HSE06 ΔSCF on r2SCAN+rVV10 geometries run on amorphous SiO2 with 4.1 OH per nm², C atom (in C3H6O; bonded to 3 H and C; C-C 1.52 Å) of reacted acetone (inserted into a surface Si-O bond), coverage 0.69 per nm² (remark: its lab check passed, but had no case like this; one small patch, and a learned potential made the glass; the surface is metastable, as it has a lower form; other products may be lower) finished: C 1s binding energy (referenced to the vacuum level of the adsorbate-free surface, calibrated to one measured line) = 290.80 eV